Calculated properties

crystal	space group	system	theory	remark	result
MoSi2	I4/mmm	lanthanum at the molybdenum position (LaMo)	PBEsol on r2SCAN geometries	not checked against measurements; may not be converged with the cell's size	solution energy (against bulk La and bulk Mo) 6.59 eV
single interstitial Na atom in a-Ta4N5	-	relaxed from the largest voids, site-averaged	r2SCAN	not checked against measurements; a learned potential made the glass; the glass settled further at some sites; an estimate, as the glass settled further at some sites	solution energy (against bulk Na) 0.15 eV
TaN	P-62m	tin at the tantalum position (SnTa), lowest-energy inequivalent site, rich limits bounded by the elemental phases or spontaneous vacancy formation, competing compounds not considered	PBEsol on r2SCAN geometries	not checked against measurements; may not be converged with the cell's size	solution energy (Ta-rich, Sn from bulk Sn) 3.91 eV; solution energy (N-rich, Sn from bulk Sn) 1.22 eV
RuSi	Pm-3m	antimony at the ruthenium position (SbRu), chemical potentials bounded by the elemental phases or spontaneous vacancy formation, competing compounds not considered	PBEsol on r2SCAN geometries	not checked against measurements; may not be converged with the cell's size	solution energy (Ru-rich, Sb from bulk Sb) 5.97 eV; solution energy (Si-rich, Sb from bulk Sb) 5.05 eV
WN	Pm-3m	interstitial sulfur (S_i), most stable configuration, S on the site of a displaced N atom, 4 W and 8 N neighboring S, host N left off lattice positions, relative to S2 gas	r2SCAN	not checked against measurements; the lowest interstitial has a host atom off its site, which may take a high barrier to reach; in the undisturbed crystal it would dissolve less, bind to vacancies more strongly and perhaps move faster	solution energy (without zero-point energy) 2.21 eV; solution energy (with zero-point energy) 2.26 eV
NbC	Fm-3m	interstitial gold (Au_i)	r2SCAN	not checked against measurements; it pushes an atom of C off its site	solution energy (against bulk Au) 8.62 eV
ZrN	Fm-3m	iron at the nitrogen position (FeN)	PBEsol on r2SCAN geometries	not checked against measurements	solution energy (against bulk Fe and N2) 6.16 eV
Ta4N5	I4/m	rhodium at the tantalum position (RhTa), chemical potentials bounded by the elemental phases or spontaneous vacancy formation, competing compounds not considered	r2SCAN	not checked against measurements	solution energy (Ta-rich, Rh from bulk Rh) 4.31 eV; solution energy (N-rich, Rh from bulk Rh) 2.35 eV
Mo2N	I41/amd	iron at the nitrogen position (FeN)	PBEsol on r2SCAN geometries	not checked against measurements; the host's order may not be its lowest; the perfect host can distort, which makes this less sure	solution energy (against bulk Fe and N2) 4.55 eV
NiSi2	Fm-3m	zinc at the silicon position (ZnSi), chemical potentials bounded by the elemental phases or spontaneous vacancy formation, competing compounds not considered	PBEsol on r2SCAN geometries	not checked against measurements	solution energy (Ni-rich, Zn from bulk Zn) -0.95 eV; solution energy (Si-rich, Zn from bulk Zn) -0.27 eV
Ti	P63/mmc	He trapped at a vacancy, He next to 3 Ti, including the vacancy's formation, He taken from He gas	PBEsol on rescaled r2SCAN geometries	not checked against measurements	solution energy (without zero-point energy) 3.69 eV; solution energy (with zero-point energy from r2SCAN) 3.75 eV
TaC	Fm-3m	beryllium at the carbon position (BeC), chemical potentials bounded by the elemental phases or spontaneous vacancy formation, competing compounds not considered	PBEsol on r2SCAN geometries	not checked against measurements	solution energy (Ta-rich, Be from bulk Be) 1.40 eV; solution energy (C-rich, Be from bulk Be) 1.83 eV
Ni2Si	Pnma	B trapped at a vacancy of Ni, the lowest of the inequivalent Ni sites, B next to 8 Ni, one Si atom moved from its own site to a site of Ni, including the vacancy's formation, B taken from α-rhombohedral B, removed Ni referred to the pure element	PBEsol on rescaled r2SCAN geometries	not checked against measurements	solution energy (without zero-point energy) 2.52 eV
Nb	Im-3m	yttrium substitutional (YNb)	r2SCAN	not checked against measurements	solution energy (against bulk Y) 1.56 eV
single interstitial Sb atom in a-W4N	-	relaxed from the largest voids, site-averaged	PBEsol on r2SCAN geometries	not checked against measurements; a learned potential made the glass	solution energy (against bulk Sb) 1.60 eV
TiSi	Pnma	Pt on Ti's site	PBEsol on r2SCAN geometries	not checked against measurements	solution energy (against bulk Pt and bulk Ti) 1.89 eV